First-principles data

Sc<sub>2</sub>Sb<sub>2</sub>SeTe<sub>5</sub> (Pm) by DFT-PBE => hole eff. mass (directional harmonic avg.) 0.506 m₀
Ga3AlAs4 (Pmm2), +2% uniaxial strain along [100] by DFT-PBE => calculated minimum direct band gap 0.629 eV; vs observed: Ga0.75Al0.25As (alloy, F-43m): band gap = 1.81 eV (film, 300 K, direct, reflectivity)